{"compound": "Br2F2KRb", "space_group": "Cmme, #67", "system": "2/2 SL", "method": "HSE06 hybrid DFT", "average volume per atom [Å³ per atom]": 26.1}
{"compound": "Ru3Sb2Ti2", "space_group": "R3m, #160", "method": "r2SCAN meta-GGA", "cell parameter a [Å]": 4.377, "c lattice constant [Å]": 21.29, "volumetric mass density [g/cm3]": 9.061, "mean nearest-neighbour (NN) spacing [Å]": 2.643, "mean Sb–neighbor distance (11 nearest neighbors) [Å]": 2.863}
{"compound": "InSiSr2", "space_group": "Amm2, #38", "method": "r2SCAN meta-GGA", "ΔHf [eV atom⁻¹]": -0.54}
{"compound": "CGdIr3", "space_group": "Pm-3m, #221", "method": "HSE06 hybrid DFT", "maximum spin magnetic moment on a single atom [μB]": 6.882}
{"compound": "AgAl4CoNiPt", "space_group": "Pmmm, #47", "system": "1/1 SL", "method": "HSE06 hybrid DFT", "density of states within about 0.4 eV of the Fermi energy [states/eV per atom]": 0.223, "near-EF spin polarization [%]": -11.52, "maximum spin magnetic moment on a single atom [μB]": 1.483}
{"compound": "Au2InSn", "space_group": "P-6m2, #187", "system": "3/3 SL", "method": "PET-OMAD-S (machine-learned potential)", "K0 [GPa]": 84}
{"compound": "As2CuMgY", "space_group": "P3m1, #156", "method": "vdW-DF2", "average volume per atom [Å³ per atom]": 22.4}
{"compound": "Br2Cl2MnRb2", "space_group": "Cmm2, #35", "system": "2/2 SL", "method": "HSE06 hybrid DFT", "remark": "not the ground state", "maximum spin magnetic moment on a single atom [μB]": 4.589}
{"compound": "Ag2AuCdSc4", "space_group": "R-3m, #166", "method": "AM05", "density of states within about 0.4 eV of the Fermi energy [states/eV per atom]": 0.971}
{"compound": "HMgPSr", "space_group": "P-6m2, #187", "method": "TASK", "remark": "doubtful: the cell's symmetry or starting geometry may have kept it from a lower structure", "hole effective mass (harmonic mean over directions) [m0]": 0.490}
{"compound": "AlGaTe2", "space_group": "P4/mmm, #123", "system": "1/1 SL", "method": "SevenNet-0 (machine-learned potential)", "isotropic shear modulus μ (Hill approximation) [GPa]": 23.14, "isotropic Young's modulus in the Voigt–Reuss–Hill (VRH) scheme [GPa]": 59.03, "Poisson's ratio from the Hill-averaged bulk and shear moduli": 0.275, "longitudinal acoustic velocity (polycrystalline average) [km s⁻¹]": 3.717, "polycrystalline transverse sound velocity [km s⁻¹]": 2.069, "ΘD (elastic) [K]": 228.6}
{"compound": "Cd4CoCu3", "space_group": "P4/mmm, #123", "method": "DFT (PBEsol)", "K0 [GPa]": 115}